Formula; Space group; System; measured; Theory; Remark; Result
calcium magnesium dioxide; P3_121, #152; -; -; DFT-HSE06; -; lowest Γ-point phonon frequency excluding acoustic modes (imaginary reported as negative) 53.59 1/cm
In5GaSb6; P-4m2, #115; -; -; DFT-r2SCAN; -; "lowest Γ-point phonon frequency excluding acoustic modes (imaginary reported as negative) 32.34 1/cm; orientation-averaged phonon thermal conductivity at 300 K 10.50 W/mK; in-plane (⊥ c) lattice thermal conductivity at 300 K 11.40 W/mK; isotopically pure lattice thermal conductivity κ_pure at 300 K, averaged over x, y and z 10.57 W/mK"
HfMoS2Te2; P-6m2; -; -; r²SCAN+rVV10; -; lowest Γ-point phonon frequency excluding acoustic modes (imaginary reported as negative) 22.10 1/cm
InCu2Sn4; R-3m; +1% biaxial strain in the (11-20) plane; -; DFT-r2SCAN; -; lowest Γ-point phonon frequency excluding acoustic modes (imaginary reported as negative) 51.46 1/cm
La3ZnIn2; P4/mmm; +1.5% biaxial strain in the (001) plane; -; PET-MAD-S 1.6 (machine-learned potential); -; lowest Γ-point phonon frequency excluding acoustic modes (imaginary reported as negative) 46.35 1/cm
Mg2Al2Se5; P-3m1, #164; -; -; SevenNet-l3i5+D3(BJ) (machine-learned potential); -; lowest Γ-point phonon frequency excluding acoustic modes (imaginary reported as negative) 37.64 1/cm
InAl3As2Sb2; R3m; +3% biaxial strain in the (0001) plane, other dimensions held; -; DFT-HSE06; -; lowest Γ-point phonon frequency excluding acoustic modes (imaginary reported as negative) 44.33 1/cm
Tl3ClBr2; P-3m1, #164; -; -; DFT-r2SCAN; -; lowest Γ-point phonon frequency excluding acoustic modes (imaginary reported as negative) 29.38 1/cm
LuPt2Si2; I4/mmm, #139; on the lattice of LuCr2Si2; -; DFT-HSE06; -; lowest Γ-point phonon frequency excluding acoustic modes (imaginary reported as negative) -28.32 1/cm
PdNiGe; P4/nmm, #129; +1.5% uniaxial strain along [110]; -; DFT-r2SCAN; -; lowest Γ-point phonon frequency excluding acoustic modes (imaginary reported as negative) 94.34 1/cm
SrCO3; R3m; +1% uniaxial strain along [1-100]; unstrained SrCO3 (Pnma): refractive index = 1.61 (at 589 nm); r²SCAN+D3(BJ)-ATM; -; "lowest Γ-point phonon frequency excluding acoustic modes (imaginary reported as negative) 149.2 1/cm; average ε∞ 2.735; polarization-averaged long-wavelength refractive index 1.654"
RbMgBi; P4/nmm; -2.25% biaxial strain in the (110) plane; -; DFT-r2SCAN; -; lowest Γ-point phonon frequency excluding acoustic modes (imaginary reported as negative) 53.91 1/cm
In6AlAs6Sb; R3m, #160; -; -; GAM; -; lowest Γ-point phonon frequency excluding acoustic modes (imaginary reported as negative) 22.76 1/cm
In2GaAl2N5; I-4m2, #119; -; -; DFT-PBEsol; -; lowest Γ-point phonon frequency excluding acoustic modes (imaginary reported as negative) 88.98 1/cm
CaLaPd; Cmcm, #63; -; -; DFT-HSE06; -; lowest Γ-point phonon frequency excluding acoustic modes (imaginary reported as negative) 46.53 1/cm
Ga3InNAs3; Amm2; -; -; DFT-r2SCAN; -; lowest Γ-point phonon frequency excluding acoustic modes (imaginary reported as negative) 22.75 1/cm
Y2ZnSb; Amm2, #38; -; -; PET-OMAD-S (machine-learned potential); -; lowest Γ-point phonon frequency excluding acoustic modes (imaginary reported as negative) 71.58 1/cm
CoNiW2Sb4; P-3m1; -; -; SevenNet-l3i5 (machine-learned potential); doubtful: it relaxed to a cell whose proportions differ from the given one's by over 8%; lowest Γ-point phonon frequency excluding acoustic modes (imaginary reported as negative) 54.82 1/cm
B2PAs; P-4m2, #115; -; -; DFT-r2SCAN; -; "lowest Γ-point phonon frequency excluding acoustic modes (imaginary reported as negative) 261.0 1/cm; orientation-averaged phonon thermal conductivity at 300 K 408.1 W/mK; in-plane (⊥ c) lattice thermal conductivity at 300 K 438.2 W/mK; phonon thermal conductivity along the c-axis at 300 K 347.8 W/mK; isotopically pure lattice thermal conductivity κ_pure at 300 K, averaged over x, y and z 435.8 W/mK"
Cs3KLi2P2; Pm, #6; -; -; DFT-PBEsol; -; lowest Γ-point phonon frequency excluding acoustic modes (imaginary reported as negative) 39.75 1/cm
TiAu4; I4/m; -1.5% uniaxial strain along [100]; -; EAM (force field); -; lowest Γ-point phonon frequency excluding acoustic modes (imaginary reported as negative) 71.89 1/cm
Au2AgIn; P4/mmm, #123; -; -; PET-OMAD-S (machine-learned potential); -; lowest Γ-point phonon frequency excluding acoustic modes (imaginary reported as negative) 49.97 1/cm
Ga4BAs3Sb2; R3m, #160; -; -; PET-OMat-S (machine-learned potential); -; lowest Γ-point phonon frequency excluding acoustic modes (imaginary reported as negative) 33.67 1/cm
Ti3AuAl2; P4/mmm; -; -; optPBE-vdW; -; lowest Γ-point phonon frequency excluding acoustic modes (imaginary reported as negative) 84.21 1/cm
Hg2STe; I-42d, #122; -; -; DFT-PBEsol; -; lowest Γ-point phonon frequency excluding acoustic modes (imaginary reported as negative) 20.84 1/cm
V3Mo3Au2; R32, #155; -; -; PET-OMat-S (machine-learned potential); -; lowest Γ-point phonon frequency excluding acoustic modes (imaginary reported as negative) 74.58 1/cm
fct iron platinum; -; -; -; DFT-r2SCAN; -; lowest Γ-point phonon frequency excluding acoustic modes (imaginary reported as negative) 162.1 1/cm
Ba2TlSbO6; I4/m, #87; at 4 GPa; -; DFT-PBEsol; -; lowest Γ-point phonon frequency excluding acoustic modes (imaginary reported as negative) 46.27 1/cm
ZnCdSSe; Cm, #8; at 1.5 GPa; -; DFT-PBEsol; -; lowest Γ-point phonon frequency excluding acoustic modes (imaginary reported as negative) 37.30 1/cm
Fe2Ni; Fd-3m, #227; -; -; DFT-r2SCAN; doubtful; lowest Γ-point phonon frequency excluding acoustic modes (imaginary reported as negative) 35.22 1/cm
W2CuPt; P4/mmm, #123; -; -; DFT-r2SCAN; -; "lowest Γ-point phonon frequency excluding acoustic modes (imaginary reported as negative) 104.1 1/cm; basal-plane resistivity due to electron-phonon scattering at 300 K 21.69 uOhm cm; phonon-limited electrical resistivity ρc at 300 K 24.76 uOhm cm; electron-phonon coupling constant λ 0.806; electronic mean free path at T = 300 K 4.060 nm"
CuSnBi; P6_3mc, #186; at 2 GPa; -; PET-MAD-S 1.6 (machine-learned potential); -; lowest Γ-point phonon frequency excluding acoustic modes (imaginary reported as negative) 38.65 1/cm